DFT results

compound & space group & system & functional & remark & result \\
\hline
La$_3$O$_6$Y & Cm, No. 8 & - & HSE06@PBE & - & calculated E$_g$^dir 5.778 eV \\
Ba2YGaS5 & Cmc21 & -0.5% biaxial strain in the (010) plane & PBEsol & - & a-axis length 3.983 Å; b-axis lattice constant 18.01 Å; cell length c 12.70 Å; crystallographic density D$_x$ 4.327 g/cc; ⟨d$_{NN}$⟩ 2.579 Å; smallest first-neighbour distance of sulfur 2.223 Å \\
AuNiPdSn & P3m1, No. 156 & - & PBEsol & - & volume 16.6 Å³/atom \\
SSeTeZn$_3$ & Cm, No. 8 & uniaxial ε_[010] = -2.4%, ε$_⊥$ = 0 & revPBE+D3(BJ) & - & strain energy 4.317 meV atom⁻¹; uniaxial tensile stress (negative in compression) -2.537 GPa \\
O$_4$SiSn & C2, No. 5 & under uniaxial strain of +1.6% in the [010] direction & LDA & doubtful & harmonic mean of the directional hole effective masses 4.913 m₀ \\
Al$_4$CoNiRu$_2$ & Cmmm, No. 65 & (001) biaxial strain, ε = -3% & r²SCAN & - & density of states within about 0.2 eV of the Fermi energy 0.456 states/eV per atom; strain energy 27.14 meV atom⁻¹; avg. in-plane stress (+ = tension) -11.58 GPa \\
Ga2TeSe & P-6m2 & -3% biaxial strain in the (0001) plane & PBE+D3(BJ) & - & harmonic mean of the directional hole effective masses 0.238 m₀; strain energy 16.40 meV atom⁻¹; avg. in-plane stress (+ = tension) -3.272 GPa \\
InGa7Se8 & P3m1 & +2.4% shear strain between [1-100] and [0001] & RPBE+D3 & - & harmonic mean of the directional hole effective masses 0.275 m₀ \\
MoS$_2$Se$_2$W & P$\bar{6}$m2, No. 187 & - & rev-vdW-DF2 & - & formation enthalpy -0.81 eV per atom \\
InGa6As7 & R3m & at 8 GPa & GFN1-xTB (tight binding) & - & volume 21.8 Å³/atom \\
Pb$_3$S$_2$Se & P$\bar{3}$m1, No. 164 & ε$_{biax}$ = -3% in the (0001) plane, all other strains zero & HSE06 & - & calculated bandgap energy 0.20 eV \\
CuK$_2$Sb & Cmcm, No. 63 & - & PBE & - & lowest optical phonon frequency at Γ (imaginary shown as negative) 24.13 1/cm \\